Calculated properties

Task: estimate the HISS result for interstitial H in non-crystalline In-Ga oxide of metal ratio In:Ga = 3:1 (simulation cell of 180 atoms, sample ID 7, Fermi level at the conduction band bottom, energies vs. ½H₂) (remark: a learned potential made the glass; the activation energy is too high, to judge by measurements).
Answer: ΔEf(min) + ΔEm(long-range) for charge state +1 0.25 eV

Q: What does DFT (r2SCAN) give for the B_Ga–Liᵢ center in hexagonal GaN (charge +1, atom: N with 1 B at 1.68 Å, 3 Ga at 2.01 to 2.05 Å and 1 Li at 2.29 Å, 1.7 Å from the defect)?
A: The ground-state q_Bader(N) is -1.74 e and the defect-induced change in the Bader charge on nitrogen is -0.13 e.

Task: estimate the hybrid DFT (HSE06) result for the C_O–Sr_Zr center in monoclinic ZrO₂ (charge -1, spin 1/2, on the O site with 3 Zr at a mean 2.09 Å, about C1 symmetry, nucleus: Zr with 6 O at 2.04 to 2.32 Å and 1 C at 2.27 Å, 2.27 Å from the atom with the most spin).
Answer: ∫(ρ↑ − ρ↓) dV over the atom's Voronoi cell 0.014 electrons, PAW-sphere s spin population of the atom -0.001 electrons, d-orbital spin population in the atom's PAW sphere 0.006 electrons and f-orbital spin population in the atom's PAW sphere 0.001 electrons

Q: What does r²SCAN+rVV10 give for clean Si₀.₅Ge₀.₅(100)-p(2×2) with buckled dimers and adsorbed SF₆ (undissociated, 0.82 molecules/nm²) (remark: one random arrangement of the alloy; at best metastable, as a reacted form is lower in r2SCAN+rVV10)?
A: The shortest nonbonded F···Si distance between adsorbate F and surface Si is 3.28 angstrom and the maximum change in S–F bond length upon adsorption is 0.007 angstrom.

Task: estimate the DD-PBE0 result for F_O in amorphous Ga-Zn oxide (Ga:Zn = 1:2) (remark: a learned potential made the glass; not checked against measurements).
Answer: standard deviation over sites of the Fermi level, counted upwards from the conduction band minimum, at which the ion takes two electrons and parts into a neutral O vacancy and a distant ion (charge +1) 0.25 eV

Task: estimate the DFT (r2SCAN) result for the recoil ejection of S from the surface of clean Cu(110) + 2.8 S/nm² (0.72 nm² slab at 0 K, outermost S launched along the outward normal, 5 bonds to substrate Cu).
Answer: mean sulfur-copper bond length to the surface before the kick 2.35 angstrom, pre-recoil Bader charge QB of the S that receives the kick -0.73 e and average QTAIM charge of the Cu atoms directly bonded to it before the impulse 0.13 e

Q: What does r²SCAN+rVV10 give for initially bare wurtzite ZnO(10-10), after adsorbing 6.0 H per nm² (1.34 nm² cell)?
A: The shift of the vacuum level from the unmodified surface, relative to the potential deep in the slab is 0.40 eV.

Q: What does PBE0-D3(BJ)//ωB97X-D3(BJ) give for the [M − Me-amd]⁺ EI channel of gas-phase TiCl₃(Me-amd), e⁻ + TiCl₃(Me-amd) → TiCl₃⁺ + Me-amd + 2 e⁻ (Me-amd: N,N'-dimethylacetamidinato) (remark: not checked against measurements)?
A: The 0 K thermochemical threshold energy is 12.44 eV.

Q: What does r²SCAN with a full core hole give for an O atom (neighbours Ga at 1.92 Å (which has 5 O), Zn at 2.07 Å (4 O), In at 2.12 Å (4 O), Zn at 2.25 Å (5 O); 3.31 Å from the defect) at an O vacancy (charge 0; the missing O was bonded to 3 In; nearest metals In at 1.9 Å, In at 1.9 Å, In at 2.3 Å, Zn at 3.5 Å and Zn at 3.5 Å) in amorphous In-Ga-Zn oxide (In:Ga:Zn = 3:1:2) (remark: such values missed their lab check; a learned potential made the glass)?
A: The O K-edge onset energy relative to that of the same atom in the defect-free cell is -0.59 eV and the centre-of-gravity shift of the O K-edge absorption spectrum with respect to the same atom in the defect-free cell is 0.05 eV.

Task: estimate the r²SCAN ΔSCF on r²SCAN+rVV10 geometries result for a C atom (bonded to H, 2 C and Hf; one of 5 alike) of intact adsorbed HfCp(NMe2)3 on bare Cu2O(111) (coverage 0.81 per nm²) (remark: its lab check passed, but had no case like this; another termination may be more stable; the surface is metastable, as it has a lower form; partly dissociated, with a bond stretched by over 18%; less sure, as electrons probably drifted into a level that the hole pulls down).
Answer: EB(C 1s) (adsorbate-free surface E_vac = 0, calibrated to one experimental line) 290.20 eV

Q: What does DFT (r2SCAN) give for Mo_Si at the 30° Shockley partial in Si (space group No. 227) (Burgers vector 1/6⟨112⟩, line along ⟨110⟩, glide plane (111), core structure: glide set, with its core atoms paired along the line, one defect per 15.4 Å of line) (remark: this method missed its lab check)?
A: The Eb to the dislocation (q = 0, Eb > 0 attractive) is 0.45 eV and the Eb to the dislocation (q = -1, Eb > 0 attractive) is 0.78 eV.

Q: What does RPBE//rev-vdW-DF2 give for Al(C2H5)2(EtCp) adsorbed on Al-terminated NiAl(100) (remark: the same calculation in rev-vdW-DF2 missed its lab check; an adsorbate's ring lies on the surface, and has nearly left its metal; some starts fell apart, so it may be short-lived)?
A: The ΔE_ads (negative for stable adsorption) is -0.89 eV and the formation energy (reference species: Al(s), CH₄(g), H₂(g)) is 10.35 eV.

Q: What does r²SCAN+rVV10 give for the band of the rock of CH2 bonded to C and N (mixed with the rock of CH3 bonded to C; the lower in wavenumber of 2 such; 2 modes per cell) at the reacting site before the step O-H* + (O)2Hf(NEtMe)2* → (O)3Hf(NEtMe)* + HNEtMe (earlier: Hf(NEtMe)4 binds at O-H and loses NEtMe as HNEtMe, then the grafted group loses NEtMe as HNEtMe to another O-H) on amorphous SiO2 with 4.1 OH per nm² (1.5 nm² cell) (remark: not checked against measurements; one small patch, and a learned potential made the glass)?
A: The integrated IR absorption intensity per cell, polarised along the surface normal is 0.2 km/mol.

Q: What does harmonic transition-state theory on rev-vdW-DF2 give for SiFN(CH₃)₂* → N(CH₃)₂* + SiF* on the Si-terminated ZrSi₂(021) surface (c < a < b) (remark: this method missed its lab check on barriers)?
A: The lg(k_fwd/s⁻¹) at 200 °C is 7.4, the lg(k_fwd/s⁻¹) at 300 °C is 8.4, the lg(k_fwd/s⁻¹) at 400 °C is 9.0 and the lg(k_rev/s⁻¹) at 300 °C, site-normalised, unit coverages is 2.4.

Task: estimate the LAK on r²SCAN+rVV10 geometries result for heavily P-doped γ-InSe (R3m), [P] = 3.4×10²⁰ cm⁻³ (2% of Se sites) (bulk, supercell with neutral dopants, site next to 3 In in the lower (−z) half-layer, fixed undoped r2SCAN+rVV10 lattice, Wyckoff site symmetry 3m, spin-orbit coupling omitted) (remark: the same calculation in HSE06 missed its lab check; another form is close in energy, and other methods may prefer it).
Answer: computed band-gap change ΔEg for jellium hole doping of the pure host to the same carrier concentration 0.007 eV, shift of the absorption edge to higher energy in the dopant-free host with the same number of holes in jellium 0.467 eV, optical mass of the pristine host at the same hole density with compensating jellium 0.505 m0 and unscreened plasma frequency ħω_p (undoped host, same hole density, compensating jellium) 0.963 eV

Q: What does DFT (r2SCAN) give for a regular Si-Si bond near the interface of SiO2 on Si(001) (model 2) (1.9 Å into the Si from interface 1, total charge 0, reaction: Si-Si + NH3 → Si-NH2 + H-Si) (remark: one path at one site in one model; an end point may not be fully relaxed; not checked against measurements)?
A: The ΔEFS vs. neutral site + NH₃(g) is 0.00 eV.

Q: What does optB88-vdW//rev-vdW-DF2 give for the reaction SiH4* → SiH3* + H* on Si-terminated NbSi2(10-12) precovered with 13.7 Si per nm² (1.53 nm² cell) (remark: the same calculation in rev-vdW-DF2 missed its lab check on clean surfaces' barriers; the layer has a lower arrangement that the search missed; it binds differently on the clean surface)?
A: The ΔETS relative to the clean surface (gas-phase reference for both) is 1.05 eV.

Task: estimate the HISS result for the S_N substitutional at a three-Ga-backed N dangling-bond site near the HfO₂/GaN(0001) interface (1.2 Å deep in GaN, interface 2, N-face (0001̄) GaN/HfO₂) (remark: one site in one model; shallow levels aren't counted).
Answer: thermodynamically stable charge state for all Fermi levels in the GaN gap 0.00 e

Task: estimate the DFT (r2SCAN) result for a near-interfacial C_i defect in the Al₂O₃-on-4H-SiC(0001) structure (0.5 Å past interface 2 into amorphous Al₂O₃ on the 4H-SiC(0001̄) C face, bonds to 1 C and 3 Si when charged +2, to 2 Al, 1 C and 1 Si when charged -4) (remark: one site in one model; includes a wider rearrangement of the stack; involves a charge that breaks a bond of the interface's own; not converged with the cell's size; its depth differs with its charge; the same calculation in HSE06 missed its lab check).
Answer: U_eff = E(q+1) + E(q−1) − 2E(q) at q = 0 1.23 eV

Q: What does r²SCAN+rVV10 give for the reaction Zn(CH3)2(g) → ZnCH3* + CH3* (dissociative adsorption; ZnCH3 goes to the P atom and CH3 to the In atom) at two bonded surface atoms (bare In and bare P) on clean InP(111)A-2×2 (1.80 nm² cell)?
A: The R(Zn-P) in the transition-state geometry, new bond is 2.44 angstrom, the R(C-In) in the transition-state geometry, new bond is 2.51 angstrom, the TS bond length of the Zn–C bond that is cleaved is 2.12 angstrom and the lower bound on ν_imag at the transition state is 21 cm⁻¹.

Q: What does hybrid DFT (HSE06) give for Bi_Ga in zinc-blende GaAs (space group No. 216) (lowest-energy configuration for each charge state)?
A: The transition level ε(+/0) measured from the VBM is 0.74 eV, the dε(+1/0)/dP, referenced to the VBM is 12 meV/GPa and the ∂(E_CBM − ε(+1/0))/∂P is 105 meV/GPa.

Q: What does ωB97M-V//r²SCAN+rVV10 give for the reaction Ga(CH3)2* + H* → GaCH3* + CH4(g) (elimination from an adsorbed fragment; the group's CH3 leaves with the other site's H) at two bonded surface atoms (Ge-Ga(CH3)2 and Ge-H) on otherwise hydrogen-covered germanium (110) surface (lateral cell area of 1.36 nm²) (remark: not checked against measurements)?
A: The energy of reaction to the separated products is 0.91 eV, the surface reaction energy excluding product desorption is 0.70 eV and the product desorption energy is 0.21 eV.

Q: What does PBEsol with a finer k-mesh on r²SCAN+rVV10 geometries give for (001)-oriented polar orthorhombic Hf₀.₅Zr₀.₅O₂ (space group Pca2_1) between short-circuited oxygen-terminated RuO₂(100) electrodes (8 cation planes thick, ordered alloy, rutile RuO2 strained to fit the film, abrupt single-domain model, polarization counted from cubic fluorite, with 1 O removed for each outermost cation at its top interface, polarized away from the top interface) (remark: not checked against measurements; an electrode reconstructed; an energy is sensitive to spin; the reference film became distorted at an interface; includes any change in the interface's reconstruction)?
A: The uncorrected oxygen removal energy at the stoichiometric interface with respect to O₂ at 0 K is 2.72 eV per O removed.

Task: estimate the binary-encounter-Bethe (BEB) theory on G0W0 levels//ωB97X-D3(BJ) result for gaseous CHF2Br (name: bromodifluoromethane) (remark: not checked against measurements).
Answer: 100 eV total electron ionisation (EI) cross-section 8.05 Å², 200 eV total electron ionisation (EI) cross-section 6.76 Å², 500 eV total electron ionisation (EI) cross-section 4.18 Å² and 1000 eV total electron ionisation (EI) cross-section 2.59 Å²

Q: What does r²SCAN with a full core hole give for an O atom (neighbours Zn at 1.93 Å (which has 4 O), Zn at 1.93 Å (4 O), Zn at 1.93 Å (4 O)) in amorphous InGaZnO_x (In/Ga/Zn molar ratio 2/1/3) (quenched structure 2, no defects, broadening of 1 eV, energy axis shifted so the ZnO peak matches experiment) (remark: not checked against measurements; a learned potential made the glass)?
A: The O K-edge σ_abs at peak 1 of 2 is 1.16 Mb and the cross section at the 2nd of 2 maxima in the O K-edge NEXAFS is 0.40 Mb.

Task: estimate the r²SCAN on HSE06 geometries result for Mo on Si's site in 3C-SiC (space group F-43m) (3C polytype, charge 0, spin 1, about Td symmetry).
Answer: net spin magnetization summed over all C sites 0.21 electrons, net spin magnetization summed over all Mo sites 1.52 electrons and net spin magnetization summed over all Si sites 0.27 electrons

Task: estimate the DFT (r2SCAN) result for a Ga atom (bonded to 5 O at 1.87 to 2.15 Å) in amorphous In-Ga-Zn oxide (In:Ga:Zn = 3:2:1) (defect-free, quenched sample 6) (remark: such values missed their lab check; a learned potential made the glass).
Answer: nuclear quadrupole coupling constant C_Q of ⁷¹Ga -11.9 MHz and EFG asymmetry parameter η 0.44

Task: estimate the DFT-PBEsol result for Pca2₁ Hf₀.₅Zr₀.₅O₂ with 12.5% Ga on cation sites, compensated by vacancies on 3.12% of O sites (biaxially strained (0%) (111) film, single Hf₁₄Zr₁₄Ga₄O₆₂ SQS, coherent polarization reversal, O-crossing path through Pbcm (cation planes traversed)) (remark: not checked against measurements; includes an atom's hop to another site).
Answer: energy barrier to polarisation reversal, ΔEb 134.2 meV per formula unit, energy difference between the reversed and initial states at fixed dopant positions 16.8 meV per formula unit and c-axis spontaneous polarization, half the polarization change on switching 75.4 μC/cm2

Task: estimate the r²SCAN+rVV10//rev-vdW-DF2 result for the elementary step CH₃CH₂OH* → CH₂CH₂OH* + H* on CH₂CHCHCH₂-covered Ru(0001) with 2.0 preadsorbed CH₂CHCHCH₂ per nm² (lateral cell area: 1.02 nm²) (remark: the same calculation in rev-vdW-DF2 missed its lab check on clean surfaces' barriers).
Answer: forward barrier Ea,fwd, referenced to the adsorbed reactant 0.76 eV and reverse activation energy relative to the separately adsorbed products 1.01 eV

Q: What does LAK with a full core hole on r²SCAN geometries give for an O atom (neighbours In at 2.13 Å (which has 5 O), In at 2.14 Å (5 O), In at 2.29 Å (5 O), In at 2.29 Å (5 O); 2.79 Å from the defect) at an O vacancy (charge +2; the missing O was bonded to 3 In and 1 Zn; nearest metals In at 2.0 Å, Zn at 2.2 Å, In at 2.2 Å, In at 2.9 Å and Zn at 3.1 Å) in amorphous InGaZnO_x (In/Ga/Zn molar ratio 10/1/1) (spectrum broadened by 1 eV, photon energies calibrated using the experimental ZnO peak) (remark: such values missed their lab check; a learned potential made the glass; includes a lasting rearrangement of the glass)?
A: The E_onset (O K-edge, σ = 0.25 Mb) is 531.65 eV, the E_centroid (O K-edge XAS, 528–548 eV) is 538.11 eV, the O K-edge NEXAFS peak position (1st of 3) is 533.2 eV, the E_peak (O K-edge XAS, 2nd of 3 peaks) is 535.9 eV and the oxygen K-edge NEXAFS peak position (3rd peak out of 3) is 540.9 eV.

Task: estimate the PBEsol ΔSCF on HSE06 geometries result for a Zr atom (bonded to 7 O at 1.98 to 2.39 Å; 2.9 Å from the defect's centre; 0.9 Å into the amorphous ZrO2 from the interface) at an O vacancy (charge +1; spin moment 1 μB; 2.8 Å into the amorphous ZrO2 from the interface) in a stack of bilayer of a-ZrO₂ on top of a-SiO₂ (remark: atoms' shifts narrowly missed their lab check; one small model of the interface; includes a wider rearrangement of the stack; atoms move off their sites).
Answer: Zr 3d chemical shift due to initial-state effects, relative to the same atom in the defect-free system 0.19 eV and final-state component of the Zr 3d CLS vs. the same atom in the defect-free cell -0.81 eV

Q: What does G0W0@ωB97X-D3(BJ)//ωB97X-D3(BJ) give for gaseous CF3CF2CHF2 (name: 1,1,1,2,2,3,3-heptafluoropropane) (remark: not checked against measurements)?
A: The electron binding energy of occupied level 15, numbered downward from the highest with degenerate levels taken together is 39.0 eV, the electron binding energy of occupied level 16, numbered downward from the highest with degenerate levels taken together is 39.9 eV and the electron binding energy of occupied level 18, numbered downward from the highest with degenerate levels taken together is 40.7 eV.